Simulation summary

CsCl-type MgRh [Pm-3m], (111) surface, ending in Mg over Rh and, on the other side, ending in Rh over Mg by r2SCAN → mean surface energy 2.08 J/m², mean tensile surface stress averaged over directions 1.3 N/m
AgPt$_5$Si(100) surface [#123], outermost layer Pt$_3$Si, subsurface Pt$_2$Ag and, on the other side, outermost layer Pt$_2$Ag, subsurface Pt$_3$Si by r2SCAN → mean surface energy 1.77 J/m², mean tensile surface stress averaged over directions 2.9 N/m
Nb$_3$S$_5$(100) surface [#1], outermost layer S, subsurface S, Nb and S and, on the other side, outermost layer NbS, subsurface S and NbS by r2SCAN → mean surface energy 0.92 J/m², mean tensile surface stress averaged over directions 0.7 N/m
A15 GaNb$_3$(100) surface [#223], outermost layer Nb$_2$Ga, subsurface Nb and, on the other side, outermost layer Nb, subsurface Nb$_2$Ga by r2SCAN → mean surface energy 2.16 J/m², mean tensile surface stress averaged over directions 2.5 N/m
TaLi$_4$O$_5$(101) surface [#87], outermost layer O, subsurface Li, O and Ta and, on the other side, outermost layer Li, subsurface O by r2SCAN → mean surface energy 0.89 J/m², mean tensile surface stress averaged over directions -0.6 N/m
CdNi$_2$Pr$_2$(110) surface [#127], outermost layer Pr, subsurface 2 Cd and, on the other side, outermost layer Ni, subsurface Pr$_2$Ni$_2$ by r2SCAN → mean surface energy 1.15 J/m², mean tensile surface stress averaged over directions 0.6 N/m
Sr$_6$CoC$_2$N$_7$(110) surface [#18], outermost layer 2 Sr, subsurface N and, on the other side, outermost layer Sr, subsurface N by r2SCAN (remark: The ionisation energy lies outside the usual range, so it may be wrong) → mean surface energy 0.75 J/m², empty surface states below conduction bottom 0.44 eV, mean tensile surface stress averaged over directions 0.2 N/m
In$_4$PtPdBa$_2$(100) surface [#38], outermost layer In, subsurface BaPt and, on the other side, outermost layer In, subsurface BaPd by r2SCAN → mean surface energy 0.82 J/m², mean tensile surface stress averaged over directions 0.5 N/m
GaZn$_2$RuBa(110) surface [#123], outermost layer BaRuGa, subsurface 2 Zn and, on the other side, outermost layer 2 Zn, subsurface BaRuGa by r2SCAN → mean surface energy 1.07 J/m², mean tensile surface stress averaged over directions 0.6 N/m
SnZnCuAgTe$_4$(101) surface [#82], outermost layer Ag, subsurface Te and, on the other side, outermost layer Te, subsurface Sn by r2SCAN+rVV10 → mean surface energy 0.54 J/m², mean tensile surface stress averaged over directions 0.2 N/m
Al$_{20}$Ti$_2$La(100) surface [#227], outermost layer La (out of LaAl$_4$), subsurface 4 Al and, on the other side, outermost layer 2 Al, subsurface 4 Al (out of LaAl$_4$) and 2 Al by r2SCAN → mean surface energy 1.32 J/m², mean tensile surface stress averaged over directions 2.0 N/m
Ta$_3$ZrC$_4$(001) surface [#139], outermost layer Ta$_2$C$_2$, subsurface ZrTaC$_2$ and, on the other side, outermost layer ZrTaC$_2$, subsurface Ta$_2$C$_2$ by r2SCAN → mean surface energy 1.68 J/m², mean tensile surface stress averaged over directions 4.0 N/m
HgCu$_2$SiSe$_2$S$_2$(110) surface [#5], outermost layer half a layer of Hg, subsurface Se and, on the other side, outermost layer half a layer of Hg, subsurface S by r2SCAN → mean surface energy 0.40 J/m², mean tensile surface stress averaged over directions -0.3 N/m
PrRu4Sb12 (100) surface [Im-3], top layer PrSb4, then 4 Sb and, on the other side, top layer 4 Sb, then 4 Ru by r2SCAN → mean surface energy 0.90 J/m², mean tensile surface stress averaged over directions 0.1 N/m
ZnCuSr$_2$O$_2$Se$_2$(10$\bar{1}$1) surface [#156], outermost layer O, subsurface Sr and, on the other side, outermost layer Zn, subsurface Se by r2SCAN → mean surface energy 0.67 J/m², mean tensile surface stress averaged over directions -0.4 N/m
ZnPt$_2$LaSi(001) surface [#129], outermost layer Pt, subsurface La and, on the other side, outermost layer 2 Zn, subsurface Pt by r2SCAN → mean surface energy 1.29 J/m², mean tensile surface stress averaged over directions 0.9 N/m
Co$_3$Ge$_4$(100) surface [#12], outermost layer half a layer of Ge, subsurface Co and, on the other side, outermost layer half a layer of Ge, subsurface Ge and Co by r2SCAN → mean surface energy 1.51 J/m², mean tensile surface stress averaged over directions 1.0 N/m
Ag2Al2TeS3 [C2], (001) surface, ending in S over Al and, on the other side, ending in Ag over Te by r2SCAN → mean surface energy 0.38 J/m², mean tensile surface stress averaged over directions 0.2 N/m
ZnPd$_5$P(101) surface [#123], outermost layer Pd, subsurface Pd and ZnP and, on the other side, outermost layer Pd, subsurface Pd and Pd by r2SCAN → mean surface energy 1.51 J/m², mean tensile surface stress averaged over directions 1.8 N/m
L21 GaPd$_2$Sc(111) surface, outermost layer half a layer of Pd, subsurface Sc and, on the other side, outermost layer half a layer of Pd, subsurface Ga by r2SCAN → mean surface energy 1.51 J/m², mean tensile surface stress averaged over directions 1.4 N/m
SnCu$_3$O$_4$(001) surface [#8], outermost layer half a layer of Cu, subsurface 2 O and, on the other side, outermost layer half a layer of Cu, subsurface O by r2SCAN → mean surface energy 0.59 J/m², mean tensile surface stress averaged over directions -0.1 N/m
Mg$_5$SeS$_4$(112) surface [#139], outermost layer MgS, subsurface MgS, MgS and MgS and, on the other side, outermost layer MgSe, subsurface MgS by r2SCAN → mean surface energy 0.54 J/m², mean tensile surface stress averaged over directions 1.1 N/m
AlMg$_2$AgTe$_4$(110) surface [#121], outermost layer AgAlTe$_2$, subsurface Te and, on the other side, outermost layer Te, subsurface 2 Mg by r2SCAN+rVV10 → mean surface energy 0.46 J/m², empty surface states below conduction bottom 0.14 eV, mean tensile surface stress averaged over directions 0.4 N/m
half-Heusler IrMnSb(100) surface, outermost layer half a layer of Ir, subsurface MnSb by r2SCAN → mean surface energy 1.60 J/m², mean tensile surface stress averaged over directions 1.1 N/m